Calculated properties

Compound  Case  Theory  Result
aqueous [Sn(C3H2O4)(OH)2(H2O)2] complex  octahedral, singlet, ligand bound by 2 carboxyl O; ligand, in any protonation state: malonate  B3LYP-D4/C-PCM with no outer waters  shortest bond length from Sn to the ligand's carboxyl O 2.075 Å; longest bond length from Sn to the ligand's carboxyl O 2.081 Å; shortest bond length from Sn to hydroxide 1.996 Å; longest bond length from Sn to hydroxide 2.005 Å; shortest bond length from Sn to water 2.221 Å; longest bond length from Sn to water 2.234 Å
aqueous [Sn(C2O4)(H2O)2]  distorted seesaw, singlet, ligand bound by 2 carboxyl O; ligand, in any protonation state: oxalate  B3LYP-D4/C-PCM with no outer waters  shortest bond length from Sn to the ligand's carboxyl O 2.194 Å; longest bond length from Sn to the ligand's carboxyl O 2.201 Å; shortest bond length from Sn to water 2.502 Å; longest bond length from Sn to water 2.513 Å